{"compound": "Nb2WMo3(010) surface", "space_group": "Cmm2", "system": "6.8 Å film", "method": "DFT (PBEsol)", "work function [eV]": 4.80}
{"compound": "In2Te3", "space_group": "R-3m", "system": "sheet, 1 layer", "method": "PBE+D3(BJ)", "work function [eV]": 5.29}